zero-bias MIM junction of FE ZrO<sub>2</sub>(111) (Pca2_1) with Ru(0001) on both sides, 6 cation planes thick, hcp Ru strained to fit the film, abrupt single-domain model, polarization counted from cubic fluorite, with 1/2 O removed and 1/2 F added for each outermost cation at its top interface, polarized away from the top interface, at the interface that the polarization points away from / r²SCAN+rVV10 (remark: not checked against measurements) / areal density of contacts from the film's Zr to the electrode's Ru 28.4 per nm² / shortest length of contacts from the film's Zr to the electrode's Ru 2.91 Å / mean length of contacts from the film's Zr to the electrode's Ru 3.41 Å